{"compound": "(0001) face of wurtzite-structure ZnO after hydroxylation, carrying 5.6 OH bridges per nm²", "system": "Cl atom (bonded to 2 Zn of the surface; accepting an H bond from O) of reacted HCl (split into Cl (on Zn) and H (on O)), coverage = 0.92/nm2", "method": "HSE06 ΔSCF on r2SCAN+rVV10 geometries", "remark": "not checked against measurements; the slab has an unscreened polarization field; other products may be lower", "core-level Cl 2p3/2 binding-energy shift (relative to Cl bonded to H in gaseous HCl) [eV]": -5.52}